DFT results

* Y<sub>3</sub>N<sub>2</sub> (yttrium nitride) (space group R-3m, #166): DFT (r2SCAN) lattice constant a 3.488 Å, lattice constant c 26.37 Å, density 5.285 g/cm³, mean distance to the nearest neighbour 2.398 Å